First-principles data

Q: What does r²SCAN+rVV10 give for the reaction [C2H3O2]* + HfCpCl3 → Cl* + [C2H3O2]Hf(C5H5)Cl2 (HfCpCl3 = trichloro(cyclopentadienyl)hafnium) at a full inhibitor layer of acetic acid (bound by AcOH + OH* → C2H3O2* + H2O; 3.4 per nm²), less one molecule per cell, on amorphous SiO2 with 4.1 OH per nm² (1.45 nm² cell) (remark: not checked against measurements; an unconfirmed saddle; one patch of a glass that a learned potential made; the slab has a lower form)?
A: The transition-state energy referenced to the reactants at infinite separation is 0.11 eV and the activation barrier from the adsorbed state is 1.05 eV.

Q: What does rev-vdW-DF2//r²SCAN+rVV10 give for the reaction [C8H10N]* + HfCp(NMe2)3 → NMe2* + [C8H10N]Hf(C5H5)(NMe2)2* (HfCp(NMe2)3 = (cyclopentadienyl)tris(dimethylamido)hafnium) at a full inhibitor layer of N,N-dimethylaniline (bound by PhNMe2 → C8H10N* + ½ H2; 1.9 per nm²) on Ru (0001), bare (supercell area of 1.57 nm²) (remark: not checked against measurements; from a constrained structure, not a true saddle)?
A: The transition-state energy referenced to the reactants at infinite separation is 4.57 eV and the activation barrier from the adsorbed state is 5.24 eV.

Q: What does HSE06-D3(BJ)//r²SCAN+rVV10 give for the reaction O-H* + InMe3 → O-InMe2* + CH4 (InMe3 = trimethylindium) on OH-terminated amorphous Al2O3 (7.2 OH nm⁻²) (supercell area of 1.11 nm²) (remark: r2SCAN+rVV10 missed its lab check on barriers; one patch of a glass that a learned potential made; the slab has a lower form)?
A: The transition-state energy referenced to the reactants at infinite separation is -0.83 eV.

Task: estimate the rev-vdW-DF2//r²SCAN+rVV10 result for the reaction N-H* + Hf(OtBu)4 → N-Hf(OtBu)3* + tBuOH (Hf(OtBu)4 = tetrakis(tert-butoxo)hafnium) at a full inhibitor layer of acetylacetone (enol) (bound by Hacac + NH2* → C5H7O2* + NH3; 3.4 per nm²), less one molecule per cell, on a-Si3N4 slab terminated by NH2 (4.3 nm⁻²) and NH (4.3 nm⁻²) (supercell area of 1.16 nm²) (remark: not checked against measurements; a higher saddle may lie on the way; its edge-sharing tetrahedra may be unusually reactive; one patch of a glass that a learned potential made; the slab has a lower form).
Answer: transition-state energy referenced to the reactants at infinite separation 2.96 eV and change in transition-state energy on inhibition, inhibited minus uninhibited, most favourable site on each surface 3.60 eV

Task: estimate the optB88-vdW//r²SCAN+rVV10 result for the reaction O-H* + Ru(tmm)(CO)3 → O-Ru(CO)3(tmm·H)* (Ru(tmm)(CO)3 = tricarbonyl(trimethylenemethane)ruthenium) at a full inhibitor layer of (dimethylamino)trimethylsilane (bound by SiMe3(NMe2) + H* → SiC3H9* + C2H7N; 2.5 per nm²), less one molecule per cell, on OH-terminated disordered RuO2 layer on Ru(0001) at 3.8 OH/nm², modelling native ruthenium oxide (supercell area of 1.57 nm²) (remark: not checked against measurements; its electronic state is in doubt; one patch of a glass that a learned potential made; other bonds change too).
Answer: transition-state energy referenced to the reactants at infinite separation 0.60 eV, activation barrier from the adsorbed state 1.24 eV, change in transition-state energy on inhibition, inhibited minus uninhibited, most favourable site on each surface 0.79 eV and energy of the adsorbed products relative to the separated reactants -0.24 eV

Task: estimate the optB88-vdW//r²SCAN+rVV10 result for the reaction [C5H9O2]* + HfCp(NMe2)3 → NMe2* + [C5H9O2]Hf(C5H5)(NMe2)2* (HfCp(NMe2)3 = (cyclopentadienyl)tris(dimethylamido)hafnium) at a full inhibitor layer of pivalic acid (bound by tBuCOOH + OH* → C5H9O2* + H2O; 3.3 per nm²) on OH-terminated amorphous HfO2 (6.7 OH nm⁻²) (supercell area of 1.19 nm²) (remark: not checked against measurements; from a constrained structure, not a true saddle; one patch of a glass that a learned potential made).
Answer: transition-state energy referenced to the reactants at infinite separation 2.01 eV and activation barrier from the adsorbed state 2.94 eV

Task: estimate the optB88-vdW//r²SCAN+rVV10 result for the reaction Ru(tmm)(CO)3 → Ru(CO)3* + tmm* (Ru(tmm)(CO)3 = tricarbonyl(trimethylenemethane)ruthenium) at a full inhibitor layer of 1-octanethiol (bound by OctSH → C8H17S* + ½ H2; 6.1 per nm²), less one molecule per cell, on Cu (111), bare (supercell area of 1.48 nm²) (remark: not checked against measurements; from a constrained structure, not a true saddle; the inhibitors move aside, over an unknown barrier).
Answer: transition-state energy referenced to the reactants at infinite separation 3.09 eV, activation barrier from the adsorbed state 3.88 eV and change in transition-state energy on inhibition, inhibited minus uninhibited, most favourable site on each surface 3.19 eV

Q: What does r²SCAN+rVV10 give for the reaction [C5H7O2]* + Ru(EtCp)(dmpd) → dmpd* + [C5H7O2]Ru(EtCp)* (Ru(EtCp)(dmpd) = (2,4-dimethylpentadienyl)(ethylcyclopentadienyl)ruthenium) at a full inhibitor layer of acetylacetone (enol) (bound by Hacac → C5H7O2* + ½ H2; 3.4 per nm²), less one molecule per cell, on TiN (100), bare (supercell area of 1.78 nm²) (remark: not checked against measurements; a structure isn't fully relaxed; from a constrained structure, not a true saddle)?
A: The transition-state energy referenced to the reactants at infinite separation is 4.77 eV.

Q: What does rev-vdW-DF2//r²SCAN+rVV10 give for the reaction AcOH → C2H3O2* + H* (by C-H scission; AcOH = acetic acid) on bare W(110) (1.13 nm² cell) (remark: r2SCAN+rVV10 missed its lab check on barriers)?
A: The transition-state energy referenced to the reactants at infinite separation is -0.96 eV.

Task: estimate the r²SCAN on r²SCAN+rVV10 geometries result for the reaction Si-O + H2 → Si-H + H-O of one molecule with one Si-O bond in organosilicate glass (SiCOH) with 25% of its bridges as Si-CH2-Si (Si32C16O48H32 model) (single site chosen for a low-energy transition state: bond length 1.63 Å, Si under attack with 3 O and 1 C neighbors, departing O with 2 Si neighbors and a bond angle of 127°) (remark: barely checked against measurements; the glass is a bond-switching model; probably about 0.2 eV too low, to judge by coupled cluster on molecules; the highest of 2 saddles).
Answer: ETS (vs. free gas + empty glass) 2.44 eV and reaction barrier measured from the molecule's most stable state beside the bond 2.43 eV